DFT results

crystal & space group & functional & computed lowest direct bandgap [eV] & computed fundamental gap including spin–orbit effects [eV] & computed SOC-corrected minimum direct gap [eV] \\
\hline
FrNa$_2$Be$_6$(BO$_3$)$_5$ & C2, monoclinic & HSE06 hybrid DFT & 6.10 & 6.09 & 6.09 \\